With DFT-r2SCAN, we obtain for NaZn13-type BaCu13 a modulus of rigidity (G) of 43 GPa and a Young's modulus of 115 GPa.

With DFT-r2SCAN, we obtain for SnGe2Si (space group R3m) a crystal density of 4.87 g/cc, a cohesive energy of 3.82 eV atom⁻¹ and a D(EF) of 0.009 per eV per atom.

With DFT-PBEsol, we obtain for Ti3Ga2B4 (space group P-6m2, No. 187) a mean atomic volume of 11.4 Å³/atom.

Calculations on Ca4Zr4N7 (space group R3m) with DFT-r2SCAN yield a magnetization M of 0.00 μB per atom.

Calculations on HgTiO3 (space group R-3c) with DFT-HSE06 yield a theoretical minimum vertical gap between the valence and conduction bands of 2.86 eV, a crystal density of 8.71 g/cc and a signed distance to the hull of all other phases (positive above) of 102 meV/atom.

With DFT-HSE06, we obtain for barium fluorosilicate (space group R-3m, No. 166) a theoretical minimum vertical gap between the valence and conduction bands of 10.30 eV.

Calculations on Sc4Cr5WO24 (space group Cmm2, No. 35) with DFT-r2SCAN yield a magnetization M of 0.00 μB per atom.

With DFT-r2SCAN, we obtain for Ni2Ga2Ge(11-20) surface (space group P-3m1, No. 164) (spin-restricted) a work function φ of 4.71 eV.